spinel MgIn$_{2}$Se$_{4}$; r²SCAN+rVV10; elastic stiffness C11 75.3 GPa; elastic stiffness C12 54.2 GPa; elastic stiffness C44 33.9 GPa
LaMg$_{2}$AuIn [#107]; r2SCAN (remark: elastically unstable); elastic stiffness C11 39.1 GPa; elastic stiffness C12 82.7 GPa; elastic stiffness C13 56.5 GPa; elastic stiffness C33 69.7 GPa; elastic stiffness C44 27.5 GPa; elastic stiffness C66 25.3 GPa
La$_{3}$Mg$_{7}$Al$_{4}$ [#12]; r2SCAN; elastic stiffness C11 108 GPa; elastic stiffness C12 24.0 GPa; elastic stiffness C13 13.2 GPa; elastic stiffness C22 98.4 GPa; elastic stiffness C23 42.1 GPa; elastic stiffness C33 79.9 GPa
Ti3Zn2Al4 [C2/m]; r2SCAN; elastic stiffness C11 243 GPa; elastic stiffness C12 69.1 GPa; elastic stiffness C13 45.2 GPa; elastic stiffness C22 243 GPa; elastic stiffness C23 63.8 GPa; elastic stiffness C33 237 GPa
BaZnGaGe$_{2}$ [#119]; r2SCAN; elastic stiffness C11 85.0 GPa; elastic stiffness C12 47.7 GPa; elastic stiffness C13 36.9 GPa; elastic stiffness C33 84.9 GPa; elastic stiffness C44 42.7 GPa; elastic stiffness C66 35.1 GPa
ScSb [#194]; r²SCAN+rVV10; elastic stiffness C11 111 GPa; elastic stiffness C12 46.9 GPa; elastic stiffness C13 50.6 GPa; elastic stiffness C33 140 GPa; elastic stiffness C44 64.7 GPa
Ho$_{5}$S$_{7}$ [#12]; r2SCAN; elastic stiffness C11 138 GPa; elastic stiffness C12 57.2 GPa; elastic stiffness C13 61.5 GPa; elastic stiffness C22 166 GPa; elastic stiffness C23 46.9 GPa; elastic stiffness C33 141 GPa
C$_{14}$H$_{18}$CoN$_{12}$O$_{8}$ [#2]; r²SCAN+rVV10; elastic stiffness C11 24.7 GPa; elastic stiffness C12 21.0 GPa; elastic stiffness C13 17.3 GPa; elastic stiffness C22 40.6 GPa; elastic stiffness C23 11.2 GPa; elastic stiffness C33 18.2 GPa
La$_{2}$SiP [#63]; r²SCAN+rVV10; elastic stiffness C44 24.7 GPa; elastic stiffness C55 78.6 GPa; elastic stiffness C66 34.7 GPa
La6Zn5Ga [Cmmm]; r2SCAN; elastic stiffness C44 35.7 GPa; elastic stiffness C55 35.1 GPa; elastic stiffness C66 16.0 GPa
CrP$_{2}$S$_{7}$ [#5]; r²SCAN+rVV10; elastic stiffness C11 78.8 GPa; elastic stiffness C12 24.3 GPa; elastic stiffness C13 7.2 GPa; elastic stiffness C22 46.5 GPa; elastic stiffness C23 6.4 GPa; elastic stiffness C33 20.7 GPa
Hf$_{2}$FePt [#123]; r2SCAN; elastic stiffness C11 249 GPa; elastic stiffness C12 132 GPa; elastic stiffness C13 127 GPa; elastic stiffness C33 254 GPa; elastic stiffness C44 53.2 GPa; elastic stiffness C66 52.9 GPa